{"compound": "Ge₄SeS₃", "space_group": "P1̄", "system": "temperature: 600, bands: hse06, doping: 19", "method": "Boltzmann transport with scattering in proportion to the density of states (r²SCAN's bands fitted to HSE06's, with spin-orbit coupling)", "thermoelectric power for 10¹⁹ electrons/cm³ at 600 K in the DOS scattering model [uV/K]": -413, "Seebeck coefficient at 600 K and a hole concentration of 10¹⁹ cm⁻³ (scattering rate proportional to the DOS) [uV/K]": 355}
{"compound": "titanite-type CaGe2O5", "space_group": "C2/c", "method": "r²SCANh, of the electrons alone, at long wavelengths", "n_max − n_min": 0.054, "n": 1.840}
{"compound": "BaAg₂SiS₄", "space_group": "I222", "method": "DFT-r2SCAN", "atomic volume [Å3/atom]": 23}
{"compound": "LuInO3", "space_group": "P63cm", "system": "temperature: 300", "method": "DFT-HSE06", "lattice contribution to the thermal conductivity at 300 K, maximum over all directions (Boltzmann transport, HSE06) [W/m·K]": 9.62, "average isotopically pure lattice thermal conductivity at 300 K (BTE, HSE06) [W/m·K]": 8.81, "4-phonon scattering normalised by total scattering for heat-transporting modes at 300 K (phonon Boltzmann equation, HSE06 hybrid DFT) [%]": 4.2, "mean free path above which phonons carry half of the heat at 300 K (Boltzmann transport, HSE06) [nm]": 96.2, "HSE06 lattice thermal conductivity in the a direction at 300 K from the phonon BTE [W/m·K]": 8.39, "κL along b at 300 K (BTE, HSE06) [W/m·K]": 8.39}